Calculated properties

Crystal & Space group & System & Functional & Result \\
\hline
Ho2Ni2Bi & Cmmm & (010) surface & the study of adsorption in HSE06+D4 (starting from r2SCAN's structures) & HSE06-D4 adsorption energy of OH -1.89 eV; E$_{ads}$(Cl) from HSE06+D4 -2.45 eV; HSE06-D4 adsorption energy of Cl relative to that of OH -0.57 eV \\
TiSnO3 & I4/m & (110) surface & the study of adsorption in HSE06+D4 (starting from r2SCAN's structures) & HSE06-D4 adsorption energy of OH 1.071 eV \\
Y2Ni2Ag & Cmmm & (010) surface & the study of adsorption in HSE06+D4 (starting from r2SCAN's structures) & HSE06-D4 adsorption energy of OH -1.87 eV; E$_{ads}$(Cl) from HSE06+D4 -2.70 eV; HSE06-D4 adsorption energy of Cl relative to that of OH -0.83 eV \\
M'-TaLuO$_{4}$ & - & (010)-oriented surface & the study of adsorption in HSE06+D4 (starting from r2SCAN's structures) & HSE06-D4 adsorption energy of OH 2.16 eV \\
rhombohedral Sr$_{6}$YCrB$_{6}$O$_{18}$ & R$\bar{3}$, rhombohedral & (11$\bar{2}$0)-oriented surface & the study of adsorption in HSE06+D4 (starting from r2SCAN's structures) & HSE06-D4 adsorption energy of OH 0.77 eV \\
tetragonal V$_{2}$SiO$_{5}$ & I4$_{1}$/amd, tetragonal & (001)-oriented surface & the study of adsorption in HSE06+D4 (starting from r2SCAN's structures) & HSE06-D4 adsorption energy of OH -1.16 eV \\
monoclinic Ta$_{2}$Zn$_{3}$O$_{8}$ & C2/c, monoclinic & (001)-oriented surface, slab: large & the study of adsorption in HSE06+D4 (starting from r2SCAN's structures) & HSE06-D4 adsorption energy of OH 1.70 eV \\
monoclinic Ru$_{2}$Y$_{5}$O$_{12}$ & C2/m, monoclinic & (11$\bar{2}$)-oriented surface & the study of adsorption in HSE06+D4 (starting from r2SCAN's structures) & HSE06-D4 adsorption energy of OH 0.65 eV \\
Mn5O8 & C2/m & (31-1) surface & the study of adsorption in HSE06+D4 (starting from r2SCAN's structures) & HSE06-D4 adsorption energy of OH 0.97 eV \\
monoclinic Mn$_{2}$Ge$_{3}$O$_{8}$ & C2/m, monoclinic & (100)-oriented surface & the study of adsorption in HSE06+D4 (starting from r2SCAN's structures) & HSE06-D4 adsorption energy of OH 0.36 eV \\
rhombohedral ZrNiO$_{3}$ & R$\bar{3}$, rhombohedral & (0001)-oriented surface & the study of adsorption in HSE06+D4 (starting from r2SCAN's structures) & HSE06-D4 adsorption energy of OH 1.758 eV \\
YVO4 & I41/amd & (110) surface & the study of adsorption in HSE06+D4 (starting from r2SCAN's structures) & HSE06-D4 adsorption energy of OH 1.96 eV \\
rhombohedral BaPbB$_{2}$O$_{6}$ & R$\bar{3}$, rhombohedral & (10$\bar{1}$4)-oriented surface & the study of adsorption in HSE06+D4 (starting from r2SCAN's structures) & HSE06-D4 adsorption energy of OH 1.669 eV \\
monoclinic V$_{3}$BaO$_{8}$ & P2$_{1}$/m, monoclinic & (001)-oriented surface, slab: large & the study of adsorption in HSE06+D4 (starting from r2SCAN's structures) & HSE06-D4 adsorption energy of OH 1.67 eV \\
monoclinic Ti$_{2}$Si$_{2}$O$_{7}$ & C2/m, monoclinic & (110)-oriented surface & the study of adsorption in HSE06+D4 (starting from r2SCAN's structures) & HSE06-D4 adsorption energy of OH -0.608 eV \\
tetragonal CuRe$_{2}$Ti$_{3}$ & P4/mmm, tetragonal & (001)-oriented surface & the study of adsorption in HSE06+D4 (starting from r2SCAN's structures) & HSE06-D4 adsorption energy of OH -1.79 eV; E$_{ads}$(Cl) from HSE06+D4 -2.48 eV; HSE06-D4 adsorption energy of Cl relative to that of OH -0.70 eV \\
tetragonal perovskite TiBaO$_{3}$ & - & (100)-oriented surface, slab: large & the study of adsorption in HSE06+D4 (starting from r2SCAN's structures) & HSE06-D4 adsorption energy of OH 1.07 eV \\
delafossite InCuO$_{2}$ & R$\bar{3}$m, rhombohedral & (01$\bar{1}$2)-oriented surface & the study of adsorption in HSE06+D4 (starting from r2SCAN's structures) & HSE06-D4 adsorption energy of OH 0.53 eV \\
double perovskite WMgLaNaO$_{6}$ & C2/m, monoclinic & (001)-oriented surface & the study of adsorption in HSE06+D4 (starting from r2SCAN's structures) & HSE06-D4 adsorption energy of OH 1.67 eV \\
FeAlO3 & R-3 & (0001) surface & the study of adsorption in HSE06+D4 (starting from r2SCAN's structures) & HSE06-D4 adsorption energy of OH 1.22 eV \\
monoclinic La$_{2}$O$_{4}$ & C2/m, monoclinic & (11$\bar{1}$)-oriented surface & the study of adsorption in HSE06+D4 (starting from r2SCAN's structures) & HSE06-D4 adsorption energy of OH 1.30 eV \\
corundum-type Mg4Ta2O9 & P-3c1 & (0001) surface & the study of adsorption in HSE06+D4 (starting from r2SCAN's structures) & HSE06-D4 adsorption energy of OH 2.04 eV \\
monoclinic V$_{2}$HfO$_{6}$ & C2/m, monoclinic & (001)-oriented surface & the study of adsorption in HSE06+D4 (starting from r2SCAN's structures) & HSE06-D4 adsorption energy of OH 0.00 eV \\
rhombohedral V$_{2}$Ta$_{2}$BaO$_{11}$ & R$\bar{3}$m, rhombohedral & (0001)-oriented surface & the study of adsorption in HSE06+D4 (starting from r2SCAN's structures) & HSE06-D4 adsorption energy of OH 2.29 eV \\